InGaSTe in No. 5; PBEsol; average volume per atom 26.8 Å³ per atom
Bi4Sb2STe8 in No. 12; PBE; theoretical band gap 0.23 eV
FeNiZnSn in No. 99, (110) face, slab thickness = 6.4 Å; PBE; magnetic moment 0.64 Bohr magnetons per atom
B2 PtAl; SevenNet-l3i5 (machine-learned potential); average volume per atom 14.8 Å³ per atom
RhAl3 in Pm-3m, (111) surface, 8.9 Å film; LDA; electronic density of states near the Fermi level (within about 0.2 eV) 0.392 states/eV per atom
HZO in No. 59, (100) face, slab thickness = 7.1 Å; PBEsol; theoretical lowest direct bandgap 3.557 eV
TiNb2N3 in No. 11; r2SCAN; electronic density of states near the Fermi level (within about 0.4 eV) 0.369 states/eV per atom
SiGe5 in No. 119, (100) face, d_slab = 6.0 Å, hydrogen termination; HSE06@PBE; theoretical lowest direct bandgap 2.139 eV
MgGa3 in No. 194, neutral magnesium vacancy (V_Mg), 24 atoms/cell; BLYP (remark: doubtful); electronic density of states near the Fermi level (within about 0.4 eV) 0.406 states/eV per atom
wurtzite InN in P63mc, (11-20) surface, 5.4 Å film; PBE; ionisation energy 5.20 eV
VMoN2 in No. 164; LDA; E_form -1.42 eV per atom
ZrN in P63/mmc; rev-vdW-DF2; electronic density of states near the Fermi level (within about 0.2 eV) 0.365 states/eV per atom; mean Fermi velocity ⟨vF⟩ 4.618 10⁵ m/s
HfZrSe2Te2 in No. 6, two-dimensional structure, 1L nanosheet; PBE+D3(BJ); WF 4.80 eV
Mo3Ag2 in No. 12, (100) face, slab thickness = 20.4 Å; r2SCAN+SOC; WF 4.03 eV
YSc4N5 in No. 139, (110) face, slab thickness = 9.1 Å; PBEsol; surface energy σ 1.15 J m⁻²
NiAgIn3 in No. 156, (11-20) face, slab thickness = 4.6 Å; PBE; mean nearest-neighbour distance 2.716 Å; z_max − z_min of the slab's atomic positions 2.762 Å; closest atom–atom distance 2.671 Å
W2SSe3 in No. 12, two-dimensional structure, number of layers: 2; HSE06@PBE; ionisation energy 5.43 eV
GaAl3B2N6 in No. 8, neutral boron vacancy (V_B) (site 2 of 2), 36 atoms/cell; PBE; M_tot per cell 1 μ_B; largest local magnetic moment (spin contribution) 0.169 μ_B
cesium hexachloroplatinate in No. 225, tellurium substituting for chlorine (Te_Cl), substitution level 1/24; PBE; M_tot per cell 1 μ_B; largest local magnetic moment (spin contribution) 0.385 μ_B
GaIn3Sb3As in No. 39; PBEsol; avg. distance from Sb to its 4 NNs 2.775 Å
bcc niobium, (110) face, slab thickness = 7.0 Å; PBE; surface energy σ 2.12 J m⁻² [measured: Nb (Im-3m): mean surface energy = 2.1 J/m² (high temperature, printed temperature unit doubtful)]
TaTiRu2 in No. 123, (110) face, slab thickness = 4.4 Å; r2SCAN (remark: doubtful: it includes the strain energy of another functional's geometry); surface energy σ 2.35 J m⁻²
epsilon-titanium monoxide, (10-10) face, slab thickness = 16.0 Å; PBE; surface energy σ 1.89 J m⁻²
Zn5S3Se2 in No. 8, neutral zinc vacancy (V_Zn) (site 4 of 5), 30 atoms/cell; PBEsol; average outward movement of the atoms coordinating the defect site -0.073 Å; largest displacement magnitude among host-lattice atoms 0.226 Å